{"compound": "(100) surface of Si0.5Ge0.5 with each dimer capped by OH at silicon and H at germanium, the groups alternating sides along the row", "system": "surface Ge atom (bonded to H and 3 Ge; 2.8 Å below the adsorbate-free surface's top heavy atom) beside reacted F2 (split into 2 × F (on Si)), adsorbate coverage of 0.82 per nm²", "method": "r²SCAN ΔSCF on r²SCAN+rVV10 geometries", "remark": "one random arrangement of the alloy; a 3p hole stands in for the 3d one; other products may be lower", "E_B(Ge 3d5/2) (adsorbate-free surface E_vac = 0, calibrated to one experimental line) [eV]": 33.24, "Ge 3d5/2 chemical shift referenced to the substrate's own Ge 3d5/2 line [eV]": -0.07, "Ge 3d5/2 XPS shift due to initial-state effects, measured from the substrate's own peak [eV]": -0.23, "final-state contribution to the Ge 3d5/2 core-level shift relative to the substrate peak [eV]": 0.16}
{"compound": "Si", "space_group": "Fd-3m, No. 227", "system": "Pb_Si at the 60° perfect dislocation, Burgers vector 1/2⟨110⟩, line along ⟨110⟩, glide plane (111), core structure: glide set, with a 5/7 ring and its core atoms paired along the line, one defect per 15.4 Å of line", "method": "r²SCAN", "remark": "this method missed its lab check", "segregation energy to the dislocation with E_F at VBM + 0.21 eV, sign chosen so that positive means attraction [eV]": 1.02, "segregation energy to the dislocation with E_F at VBM + 0.34 eV, sign chosen so that positive means attraction [eV]": 1.02}
{"compound": "anatase TiO2", "space_group": "I41/amd", "system": "Ni on Ti's site, net spin 2 μB at charge +2 and 1 μB at charge +1", "method": "r²SCAN", "remark": "the same atoms are lower as another defect; one charge would lose its carrier to a band; other motions may carry the capture; the carrier moves to other atoms on the way, and a lower barrier may exist; from an extrapolated curve; such barriers missed their lab check, and real ones can be far lower", "Marcus barrier for electron capture in charge state +2 [eV]": 1.02}
{"compound": "otherwise H-covered Ge0.875Sn0.125(001)-2×1, strained to the lattice of Ge (−1.9%)", "system": "reaction Si2H6(g) → SiH3* + SiH3* (dissociative adsorption) at the two atoms of one dimer (bare Ge and bare Ge), 2.56 nm² cell", "method": "r²SCAN+rVV10", "remark": "one random arrangement of the alloy", "TS bond distance Si-Ge, shorter of the two bonds formed in the reaction [angstrom]": 2.81, "distance between Si and Ge at the transition state, the longer of two bonds the reaction forms [angstrom]": 3.39, "R(Si-Si) in the transition-state geometry, bond broken [angstrom]": 2.49, "lower bound on the size of the imaginary frequency along the reaction coordinate at the TS [1/cm]": 108}
{"compound": "ZrSiO4", "space_group": "I41/amd", "system": "P on Si's site next to a vacancy of Si, charge -3, atom: P with 4 O at 1.53 to 1.55 Å, part of the defect", "method": "HSE06 ΔSCF on r²SCAN geometries", "remark": "such values missed their lab check, which had only other elements", "P 2p binding energy minus that of phosphorus substituting for silicon in charge state +1 [eV]": -1.05}
{"compound": "grain-boundary Ru in bcc W, S3 (112)[1-10] symmetric tilt boundary", "system": "area per solute atom of 0.74 nm²", "method": "PBEsol", "remark": "only its sign in r2SCAN was checked against measurements", "solute-induced change in the work of separation per solute atom in the Rice-Wang model, lowest-energy site on either fracture surface (negative = embrittling) [eV]": -0.65}
{"compound": "BN", "space_group": "F-43m", "system": "Mg on B's site next to a vacancy of B, charge -1, spin 1/2, about C1 symmetry, nucleus: B with 4 N at 1.50 to 1.58 Å, 1.53 Å from the atom with the most spin", "method": "HSE06", "remark": "the ground state is unsure", "¹¹B quadrupolar coupling constant C_Q [MHz]": -0.65, "quadrupole asymmetry parameter": 0.21, "net unpaired spin inside the atomic Voronoi polyhedron [electrons]": -0.007, "PAW-sphere s spin population of the atom [electrons]": -0.004, "p-orbital spin population in the atom's PAW sphere [electrons]": -0.012}
{"compound": "α-Al2O3", "space_group": "R-3c, No. 167", "system": "pair made of a substitutional carbon impurity at the aluminum site and a substitutional zinc impurity at the aluminum site, charge +3, spin 3/2, about C3 symmetry, nucleus: C with 3 O at 1.29 Å, part of the defect, 2.86 Å from the atom with the most spin", "method": "DD-PBE0 on HSE06 geometries", "remark": "a state with opposed spins is lower; the ground state is unsure", "carbon-13 contact hyperfine coupling [MHz]": 0.13, "b(¹³C) (where A∥ = a + 2b) [MHz]": 0.30, "net unpaired spin inside the atomic Voronoi polyhedron [electrons]": 0.002}
{"compound": "wurtzite GaN", "space_group": "P63mc", "system": "Mn on Ga's site, charge +1, spin 3/2, about Cs symmetry, nucleus: Ga with 4 N at 1.93 to 2.00 Å, 3.21 Å from the atom with the most spin, mean of 2 alike", "method": "PBEsol on HSE06 geometries", "nuclear quadrupole coupling constant (NQCC) of gallium-69 [MHz]": 15.1, "net unpaired spin inside the atomic Voronoi polyhedron [electrons]": 0.014}
{"compound": "N on O's site near the interface of SiO2 on the polar faces of GaN", "system": "1.3 Å into the amorphous SiO2 from interface 1, the Ga face, (0001), of GaN against SiO2, at a site bonded to 1 Ga + 1 Si", "method": "TASK", "remark": "one site in one model; a metastable level in HSE06; includes a wider rearrangement of the stack; not converged with the cell's size; the same calculation in HSE06 missed its lab check", "E(+3/+2) − E_V, with E_V of GaN [eV]": 1.09}
{"compound": "cubic Sc2O3", "space_group": "Ia-3", "system": "vacancy of Sc, on the Sc site with 6 O neighbours at a mean 2.12 Å, net spin 1 μB at charge 0 and 0 μB at charge -1", "method": "r²SCAN + one-dimensional multiphonon theory with HSE06 coupling", "remark": "one charge is never the lowest (negative U); from an extrapolated curve; near or past the s-wave limit, so it only shows fast capture; such values missed their lab check badly, and real capture can be far faster", "σ_p(T = 300 K) for direct multiphonon capture of a hole at a defect of charge -1 [cm²]": 8.7e-14}
{"compound": "Zn2SnO4", "space_group": "P4122", "system": "La on Sn's site, in the growth that favours it most, with chemical potentials relative to the elements of -8.19 eV for La and -3.41 eV for Sn", "method": "r²SCAN with HSE06 band edges + a polaron self-interaction correction", "remark": "not checked against measurements", "defect formation energy ΔH_D,q (q = 0, E_F = E_V) [eV]": 4.11}
{"compound": "the aqueous cleavage of the Ge-O bond of Ge(SiH3)3-OH (a cluster model of SiGe) by H3PO4", "system": "3 further explicit waters, etchant at 1 mol/L, direct path with no adduct", "method": "ωB97M-V/SMD//B3LYP-D4", "remark": "this method missed its lab check", "activation free energy at 25 °C (largest rise from the reactants or any earlier minimum) [kJ/mol]": 50.3, "log10 of the reaction rate per bond in 1/s from the Eyring equation at 25 °C with 1 M etchant": 4.0, "log10 k_Eyring (second order, per bond, k in L mol⁻¹ s⁻¹, dilute limit, 25 °C)": 4.0}
{"compound": "ferroelectric orthorhombic HfO2", "system": "pair made of a substitutional fluorine impurity at the oxygen site and a substitutional lanthanum impurity at the hafnium site, charge -1, spin 1/2, on the O site with 3 Hf at a mean 2.10 Å, about C1 symmetry, nucleus: O with 3 Hf at 2.08 to 2.17 Å and 1 La at 2.77 Å, 2.17 Å from the atom with the most spin", "method": "r²SCAN on HSE06 geometries", "remark": "this charge is never the stable one; the electron may be partly the host's own; in a test radical the isotropic part was over 25% off the all-electron value", "isotropic ¹⁷O hyperfine constant A_iso [MHz]": -16.4, "¹⁷O dipolar hyperfine coupling T (A∥ = a_iso + 2T) [MHz]": -5.80}
{"compound": "wurtzite AlN", "system": "substitutional iridium impurity at the aluminum site, charge +1, spin 1/2, about C1 symmetry, nucleus: Al with 4 N at 1.87 to 1.88 Å, 3.25 Å from the atom with the most spin", "method": "r²SCAN on HSE06 geometries", "remark": "the isotropic part lacks core polarization", "a_iso(²⁷Al) [MHz]": 18.5, "²⁷Al anisotropic hyperfine constant b (A∥ = a + 2b) [MHz]": 2.09}
{"compound": "α-quartz SiO2", "system": "pair made of a substitutional aluminum impurity at the silicon site and interstitial sodium, charge +1, spin 1/2, about C1 symmetry, nucleus: Al with 4 O at 1.68 to 1.81 Å, part of the defect, 1.81 Å from the atom with the most spin", "method": "r²SCAN on HSE06 geometries", "remark": "HSE06, which gave the structure, may spread the hole too far", "²⁷Al quadrupolar coupling constant [MHz]": 11.9, "net unpaired spin inside the atomic Voronoi polyhedron [electrons]": -0.012}
{"compound": "interstitial molecular O2 in amorphous gallium zinc oxide (Ga:Zn = 1:5)", "method": "DD-PBE0", "remark": "a learned potential made the glass; not checked against measurements; it may sooner change its charge at most sites; a lower hop is often missed; one hop doesn't show how mobile it is", "σ(min. single-hop E_a) over void-adjacent sites (O2 migration, q = 0) [eV]": 0.49}
{"compound": "interstitial H near the interface of Si2N2O on Si(001)", "system": "0.1 Å into the amorphous Si2N2O from interface 2, bonded to 1 N at charge +1, bonded to 1 Si at charge -1", "method": "HISS", "remark": "one site in one model; shallow levels aren't counted; its depth differs with its charge", "ground-state charge state in the p-type limit (E_F at the Si VBM) [e]": 1, "stable charge state at the Si CBM [e]": -1}
{"compound": "amorphous In-Ga oxide (In:Ga = 2:1)", "system": "Ga atom (bonded to 5 O at 1.85 to 2.07 Å), defect-free, quenched sample 5", "method": "r²SCAN with semicore states", "remark": "such values missed their lab check; a learned potential made the glass", "⁷¹Ga QCC (C_Q) [MHz]": 14.3}
{"compound": "Zn+Hf co-substituted Al0.67Sc0.33N in the zinc blende structure (cation site fractions: Zn 8.33%, Hf 8.33%)", "system": "zero stress, one Al24Sc16Hf4Zn4N48 special quasirandom structure (SQS)", "method": "r²SCAN+rVV10", "effective coordination number of Al": 4.0, "mean bond length around Al [angstrom]": 1.915, "effective coordination number of Sc": 3.9, "mean bond length around Sc [angstrom]": 2.075, "effective coordination number of Zn": 3.9, "mean bond length around Zn [angstrom]": 2.057}
{"compound": "amorphous 1:2:1 indium-gallium-zinc oxide", "system": "O atom (bonded to 3 In and 1 Ga; 3.09 Å from the defect) at an O vacancy holding one H (charge +1; as H on metal; the missing O was bonded to 1 In and 2 Zn; nearest metals Zn at 1.9 Å, In at 1.9 Å, Zn at 1.9 Å, Ga at 3.5 Å and Ga at 3.7 Å)", "method": "r²SCAN", "remark": "not checked against measurements; a learned potential made the glass; includes a lasting rearrangement of the glass; without the cell's charged background, about 0.2 eV higher per unit of positive charge; with the core hole its sign may differ", "initial-state oxygen 1s core-electron binding energy minus its mean value in the film without defects [eV]": 0.41, "initial-state contribution to the O 1s binding energy shift, referenced to the same atom with no defect present [eV]": 0.21}
{"compound": "Ca+Hf co-substituted Al0.67Sc0.33N in the zinc blende structure (cation site fractions: Ca 4.17%, Hf 4.17%)", "system": "zero stress, one Al28Sc16Hf2Ca2N48 special quasirandom structure (SQS)", "method": "r²SCAN+rVV10", "V/N_cation [Å^3]": 24.15}
{"compound": "amorphous 5:1:6 indium-gallium-zinc oxide", "system": "Zn atom (bonded to 4 O; 3.11 Å from the defect) at an O vacancy holding one H (charge +1; as H on metal; the missing O was bonded to 2 In and 1 Ga; nearest metals Ga at 1.8 Å, In at 2.5 Å, In at 2.5 Å, Zn at 3.2 Å and In at 3.6 Å)", "method": "r²SCAN", "remark": "such values missed their lab check; a learned potential made the glass", "⁶⁷Zn C_Q [MHz]": 26.5, "η (EFG)": 0.31}
{"compound": "elementary step N(CH3)2* → CH3NCH2* + H* on the Al/Cu-terminated θ-CuAl2(101) surface", "method": "optB88-vdW//rev-vdW-DF2", "remark": "not checked against measurements", "reaction energy with each species adsorbed separately [eV]": 0.47}
{"compound": "amorphous InGaZnO4 of low density (4.75 g/cm³)", "system": "In atom (bonded to 5 O; 2.05 Å from the defect) at an O vacancy (charge 0; the missing O was bonded to 2 In and 1 Ga; nearest metals Ga at 1.4 Å, In at 2.0 Å, In at 2.0 Å, Ga at 3.1 Å and Zn at 3.1 Å)", "method": "r²SCAN", "remark": "not checked against measurements; a learned potential made the glass; with the core hole its sign may differ", "initial-state indium 1s core-electron binding energy minus its mean value in the film without defects [eV]": 0.13, "initial-state contribution to the In 1s binding energy shift, referenced to the same atom with no defect present [eV]": 0.34}
{"compound": "4H-SiC", "space_group": "P63mc, No. 186", "system": "pair made of a substitutional chlorine impurity at the carbon site and interstitial nitrogen, ground-state structure at each charge state q", "method": "r²SCAN", "remark": "not checked against measurements", "relaxation volume in charge state -1 with the Fermi level at the valence band maximum [Å^3]": 17.8, "relaxation volume ΔV_rel of the -1 charge state, Fermi energy at the conduction band edge [Å^3]": 17.5, "gradient of formation energy against tensile biaxial strain, (001) plane, charge -1, p-type limit (E_F at VBM) [meV/%]": -551, "lowest slope of formation energy vs. tensile strain among defect orientations, uniaxial stress along [100], charge -1, Fermi level at the valence band maximum [meV/%]": -327, "upper limit over orientations of the formation energy vs. tensile strain slope, uniaxial stress along [100], charge -1, Fermi energy at the valence band edge [meV/%]": -8}
{"compound": "a free-standing (0001) film of 8 cation layers cut from hexagonal (P-3m1) La2O3", "system": "indexed on a 3.9 × 3.9 × 6.1 Å cell, bare", "method": "r²SCAN+rVV10", "remark": "not checked against measurements", "surface excess stress parallel to the cell edge of length 3.93 Å (positive values indicate tension) [N/m]": 3.02, "surface stress τ transverse to the 3.93 Å unit-cell edge (τ > 0 tensile) [N/m]": 3.03, "absolute off-diagonal component of the surface stress tensor, with one axis along the 3.93 Å cell edge [N/m]": 0.01}
{"compound": "cubic In2O3", "system": "pair made of a substitutional aluminum impurity at the indium site and a substitutional magnesium impurity at the indium site, charge 0, spin 1/2, on the In site with 6 O at a mean 2.18 Å and the In site with 6 O at a mean 2.19 Å, about C1 symmetry, nucleus: Mg with 5 O at 2.01 to 2.28 Å, part of the defect, 2.6 Å from the atom with the most spin", "method": "PBEsol on HSE06 geometries", "remark": "a lower, rearranged state exists", "magnesium-25 quadrupole coupling constant eQV_zz/h [MHz]": -7.77, "net unpaired spin inside the atomic Voronoi polyhedron [electrons]": -0.001}
{"compound": "cubic AlP", "system": "substitutional boron impurity at the phosphorus site, neutral charge state, spin moment 2 μ_B, defect density 1×10²⁰ cm⁻³", "method": "HSE06 (partly with r²SCAN force constants) + T-matrix and Boltzmann transport", "remark": "the same calculation in r2SCAN missed its lab check; leaves out scattering by the defect's spin or reorientation; rough, as its electronic state depends on the k-points; rough, as an atom is too loosely held to be harmonic", "mode-averaged phonon scattering rate at 1 THz due solely to defect-induced mass disorder [ns⁻¹]": 0.018, "mode-averaged phonon scattering rate at 1.5 THz due solely to defect-induced mass disorder [ns⁻¹]": 0.095, "mode-averaged phonon scattering rate at 2 THz due solely to defect-induced mass disorder [ns⁻¹]": 0.32, "mode-averaged phonon scattering rate at 3 THz due solely to defect-induced mass disorder [ns⁻¹]": 2.0, "mode-averaged phonon scattering rate at 4 THz due solely to defect-induced mass disorder [ns⁻¹]": 9.3, "mode-averaged phonon scattering rate at 6 THz due solely to defect-induced mass disorder [ns⁻¹]": 29}
{"compound": "HfCp2Cl2 adsorbed on bare θ-TaN(0001), ending in Ta", "system": "coverage 1.12 per nm², intact", "method": "r²SCAN+rVV10", "remark": "partly dissociated, with a bond stretched by over 18%; the surface is metastable, as it has a lower form; at best metastable, as a reacted form is lower in r2SCAN+rVV10", "largest-magnitude change in Hf-C bond length on adsorption (signed) [angstrom]": 1.302, "largest-magnitude change in C-H bond length on adsorption (signed) [angstrom]": 0.092}
{"compound": "a-Ga-Zn-O (cation ratio Ga:Zn = 5:1)", "system": "O atom (bonded to 2 Ga and 1 Zn at 1.80 to 1.92 Å), undefected host, quenched structure no. 3", "method": "LAK on r²SCAN geometries", "remark": "such values missed their lab check; a learned potential made the glass", "¹⁷O quadrupolar coupling constant C_Q [MHz]": 4.96}
{"compound": "β-Ga2O3 (010) surface without adsorbates", "system": "surface Ga atom (bonded to 3 O, and to Cl of the adsorbate; level with the adsorbate-free surface's top heavy atom) beside reacted Cl2 (split into Cl (on O) and Cl (on Ga)), adsorbate coverage of 0.73 per nm²", "method": "r²SCAN+rVV10", "remark": "the surface is metastable, as it has a lower form; other products may be lower", "smallest bond length d(Ga–O) [angstrom]": 1.80, "d_max(Ga–O) [angstrom]": 1.93, "Ga–Cl bond length to the adsorbate [angstrom]": 2.25}